Calculated properties

TiV₆Mo₃ [P2₁/m] | r2SCAN | magnetic moment: 0.00 μB per atom
monoclinic Y₂MoO₆ | HSE06 | magnetic moment: 0.00 μB per atom
SnTe₅ [C2] | r2SCAN+rVV10 | magnetic moment: 0.00 μB per atom
ceria (CeO2) [Fm-3m] | r2SCAN | magnetic moment: 0.00 μB per atom
LiHo₄Al₃ [I4/mmm] | r2SCAN (remark: 4f moments left out) | magnetic moment: 0.00 μB per atom
chalcopyrite-type CuPN₂ | r2SCANh | magnetic moment: 0.00 μB per atom
Sr₃SiO₅ (tristrontium silicate) [P6₃mc] | r2SCAN | magnetic moment: 0.00 μB per atom
cubic antiperovskite Sr₃PbO | r2SCAN | magnetic moment: 0.00 μB per atom
SrCaCd₂O₄ [Cmmm] | r2SCAN | magnetic moment: 0.00 μB per atom
Y₂IrGe [Amm2] | r2SCAN | magnetic moment: 0.00 μB per atom
TiMoN2 [Pmmn] | r2SCAN | magnetic moment: 0.00 μB per atom
ullmannite-type IrSbSe | r2SCAN+D4 | magnetic moment: 0.00 μB per atom
CaNiRuB₂ [C2/c] | r2SCAN | magnetic moment: 0.00 μB per atom
Li₂HfO₃ (lithium hafnate) [Cmmm] | r2SCAN | magnetic moment: 0.00 μB per atom
VOF (vanadium(III) oxyfluoride) [Pmn2₁] | r2SCAN+U | magnetic moment: 0.67 μB per atom
Hf₂N₂S [Immm] | HSE06+D3 | magnetic moment: 0.00 μB per atom